Computed values

fluorinated (-111) facet of m-HfO2 (θ_F = 18.3 nm⁻²), surface O atom (bonded to 3 Hf; 3.3 Å below the adsorbate-free surface's top heavy atom; one of 2 alike) beside intact adsorbed SiMe3(OMe), adsorbed at an areal density of 0.76/nm² by HSE06 ΔSCF on r2SCAN+rVV10 geometries (remark: its lab check passed, but had no case like this; the surface is metastable, as it has a lower form; a bond of the surface opens) → BE(O 1s) relative to E_vac of the surface prior to adsorption (single-line experimental calibration) 537.52 eV, oxygen 1s core-electron binding energy shift (ΔCEBE) from the same level in the substrate -0.42 eV
hydroxylated α-cristobalite SiO2(101) (single silanols, 4.9 OH/nm²), O atom (in C3H8O2V; bonded to V) of the adsorbed product of the step O-VO(OiPr)2* → O-VHO(OiPr)* + Me2C=O (earlier: VO(OiPr)3 binds at O-H and loses OiPr as iPrOH), adsorbed at an areal density of 0.61/nm² by r2SCAN ΔSCF on r2SCAN+rVV10 geometries (remark: its lab check passed, but had no case like this; the product may have lower forms) → BE(O 1s) relative to E_vac of the surface prior to adsorption (single-line experimental calibration) 536.90 eV, oxygen 1s core-electron binding energy shift (ΔCEBE) from the same level in the substrate -1.07 eV, ΔBE_initial(O 1s) vs. substrate peak 0.20 eV, final-state component of the O 1s CLS (referenced to the substrate line) -1.27 eV